{"formula": "AlCoNiCu", "sg": "Pmmm, #47", "xc": "optB88-vdW", "net magnetic moment μ [μB per atom]": 0.2}